Simulation summary

Li2Sr3 (P42/mnm) / r2SCAN / mean imaginary part of the interband dielectric function from 800 to 2500 nm 26
monoclinic Ti₂Sc₄C₃S₃ (C2/c) / r2SCAN / electronic density of states at the Fermi level N(EF) 0.33 per eV per atom
tetragonal plutonium manganese ruthenium silicide (PuMnRuSi₂) (I4̄m2) / r2SCAN / magnetic moment 0.00 μ_B/atom
monoclinic thallium aluminum iodide (TlAlI₄) (P2₁/c) / r²SCAN shifted to the HSE06 gap with spin–orbit coupling / principal refractive index at 589 nm (axis inclined 23° to c) 2.19 / refractive index along the b axis at 589 nm 2.19 / 589 nm refractive index along an indicatrix axis inclined at 17° to a 2.21
monoclinic C₅H₃CoN₈NaO₂ (C2/c) / r²SCAN+rVV10 / number of electrons in occupied 2p states per N atom 3.2 / band center ε_2p − E_VBM of occupied N states -5.34 eV / number of electrons in occupied 1s states per H atom 0.6 / band center ε_1s − E_VBM of occupied H states -6.76 eV
Hf3CuZn3 (Imm2) / r2SCAN / Drude plasma energy ħΩ_p 3.78 eV / rms electron group velocity at EF 3.51 ×10⁵ m/s / figure of merit ρ0λ 12.7 ×10⁻¹⁶ Ω m² / ωp,min 2.62 eV / maximum plasma frequency 4.66 eV / resistivity–mean free path product along the best axis 8.62 ×10⁻¹⁶ Ω m²
Cs2LaAcO4 (P2/m) / HSE06 / calculated lowest direct bandgap 3.68 eV / calculated band gap including spin-orbit coupling 3.40 eV / calculated minimum direct band gap with spin-orbit coupling 3.40 eV
trigonal lanthanum scandium borate / r²SCAN shifted to the HSE06 gap / absorption threshold for vertical transitions at α = 1 μm⁻¹ 6.00 eV / calculated excess of the optical onset over the energy gap 0.09 eV / absorption threshold for vertical transitions at α = 10 μm⁻¹ 6.25 eV / optical absorption coefficient for vertical transitions at a wavelength of 589 nm 0.00 per μm / photovoltaic efficiency limit of a 0.5 μm film from direct optical transitions 0.0 %
LuRh3B (Pm-3m) / r2SCAN / reflectivity at 450 nm 63 % / reflectivity at 550 nm 53 % / reflectivity at 633 nm 54 % / reflectivity at 650 nm 53 %
orthorhombic nickel molybdenum rhenium sulfide (NiMo₂Re₂S₈) (Imm2) / r2SCAN / magnetic moment 0.00 μ_B/atom
monoclinic lanthanum tantalum nitride (LaTaN₃) (Cm) / r2SCAN / valence-band separation Ev1 − Ev2 0.12 eV
orthorhombic Mg₂CoGa₃ intermetallic (Cmcm) / r2SCAN / number of electrons in occupied 3d states per Co atom 8.1 / mean energy of the filled cobalt 3d states measured from the Fermi level -1.75 eV / number of electrons in occupied 4s states per Ga atom 1.2 / mean energy of the filled gallium 4s states measured from the Fermi level -7.05 eV / number of electrons in occupied 4p states per Ga atom 2.8 / mean energy of the filled gallium 4p states measured from the Fermi level -4.01 eV
tetragonal scandium nickel antimonide (ScNi₂Sb₂) (P4/nmm) / r2SCAN / average volume of scandium atoms by Bader partitioning 13.2 Å3 / average volume of nickel atoms by Bader partitioning 15.6 Å3 / average volume of antimony atoms by Bader partitioning 24.6 Å3
tetragonal barium gold aluminum germanide (Ba₂Au₂Al₆Ge₃) (I4mm) / r2SCAN / CIELAB lightness L* 76 / CIELAB a* -3 / color parameter b* -2 / CIELAB chroma C* 4
tetragonal ordered Pd₃In₀.₂₅Ga₀.₇₅ (P4/mmm) / r2SCAN / average volume of palladium atoms by Bader partitioning 15.8 Å3 / average volume of indium atoms by Bader partitioning 14.5 Å3 / average volume of gallium atoms by Bader partitioning 12.0 Å3
tetragonal Al₂CuPdIr₂Ti₂ (P4̄m2) / r2SCAN / volume-normalised absorption cross-section of a small spherical particle in water over 400–700 nm 12 μm²/μm³ / volume-normalised absorption cross-section of a small spherical particle in water over 700–1350 nm 5.6 μm²/μm³
rhombohedral ordered ZnTe₀.₂₅Se₀.₇₅ (R3m) / r²SCAN+rVV10 / K/G 2.22 / vl 4.30 km/s / shear wave velocity 2.28 km/s / average elastic wave velocity vm 2.55 km/s / Debye temp. 264 K / minimum lattice thermal conductivity κ_min 0.60 W/(m·K)
tetragonal calcium manganese palladium germanide (Ca₂MnPd₄Ge₃) (P4̄m2) / r2SCAN / shear modulus 25.7 GPa / Young's modulus 70.8 GPa / lateral contraction ratio ν 0.38 / mass density 6.90 g/cc / incompressibility K 95.6 GPa / elastic anisotropy (universal index) 0.84
Na3Fe2O6 (C2) / r²SCAN+U / formation enthalpy -1.49 eV/atom
orthorhombic potassium bismuth copper sulfide (KBi₂CuS₄) (Cmc2₁) / r2SCAN / number of electrons in occupied 3p states per K atom 6.0 / band center ε_3p − E_VBM of occupied K states -13.82 eV / number of electrons in occupied 6s states per Bi atom 1.9 / band center ε_6s − E_VBM of occupied Bi states -10.60 eV / number of electrons in occupied 6p states per Bi atom 2.2 / number of electrons in occupied 3d states per Cu atom 9.8
ScFe3 (R-3m) / r2SCAN / formation enthalpy -0.09 eV/atom
orthorhombic ScGa intermetallic (Cmmm) / r2SCAN / logarithmic volume derivative of the magnetic moment 0.56 / incompressibility K 83.7 GPa
tetragonal strontium iridium phosphide (SrIr₄P₃) (P4/mmm) / r2SCAN / mean imaginary part of the interband dielectric function from 800 to 2500 nm 16
orthorhombic TaRhPt intermetallic (Imm2) / r2SCAN / elastic constant C11 339 GPa / elastic constant C12 264 GPa / elastic constant C13 152 GPa / elastic constant C22 374 GPa / elastic constant C23 237 GPa / elastic constant C33 395 GPa
monoclinic thallium silver manganese oxide (Tl₂Ag₂MnO₆) (C2/m) / r2SCAN / separation of the two highest valence bands in the VBM spin channel 0.08 eV
tetragonal lithium zinc indium telluride (LiZn₂InTe₄) (I4̄2m) / r²SCAN+rVV10 shifted to the HSE06 gap / long-wavelength refractive index 2.67 / electronic contribution to the dielectric constant 7.15 / real part of the complex refractive index at 589 nm 3.01 / Δn (long-wavelength limit) 0.001 / Δn at 589 nm 0.006 / absorption threshold for vertical transitions at α = 1 μm⁻¹ 2.29 eV
NbW3Be8 (P3m1) / r2SCAN / NN Be–Be separation 2.19 Å / W–Be nearest-neighbor distance 2.60 Å / Nb–Be nearest-neighbor distance 2.63 Å
orthorhombic Sr₂AgZn intermetallic (Amm2) / r2SCAN / number of electrons in occupied 4d states per Ag atom 9.9 / mean energy of the filled silver 4d states measured from the Fermi level -5.09 eV / number of electrons in occupied 3d states per Zn atom 10 / mean energy of the filled zinc 3d states measured from the Fermi level -7.42 eV
tetragonal lanthanum hafnium nitride (La₄HfN₅) (I4) / r2SCAN / avg. Bader charge (La) 1.72 e / avg. Bader charge (Hf) 2.24 e / avg. Bader charge (N) -1.83 e
Nb2Pd4Au3 (C2/m) / r2SCAN / elastic constant C11 305 GPa / elastic constant C12 174 GPa / elastic constant C13 134 GPa / elastic constant C22 261 GPa / elastic constant C23 175 GPa / elastic constant C33 268 GPa
C10H20O7 (P-1) / r²SCAN+rVV10 / average volume of carbon atoms by Bader partitioning 6.7 Å3 / average volume of hydrogen atoms by Bader partitioning 4.6 Å3 / average volume of oxygen atoms by Bader partitioning 15.4 Å3
monoclinic cesium indium sulfide (Cs₃InS₃) (C2/m) / r²SCAN+rVV10 shifted to the HSE06 gap / absorption threshold for vertical transitions at α = 1 μm⁻¹ 3.68 eV / calculated excess of the optical onset over the energy gap 0.19 eV / absorption threshold for vertical transitions at α = 10 μm⁻¹ 4.21 eV / optical absorption coefficient for vertical transitions at a wavelength of 589 nm 0.00 per μm / photovoltaic efficiency limit of a 0.5 μm film from direct optical transitions 0.6 %